* Mo_Al at the (211) twin boundary in θ-CuAl2, solute concentration per unit boundary area: 1.36 nm⁻²: DFT (r2SCAN) (remark: not checked against measurements; may include another fault beside the boundary) segregation energy from the same sort of site in bulk CuAl2 (negative if bound) (most stable site) -0.88 eV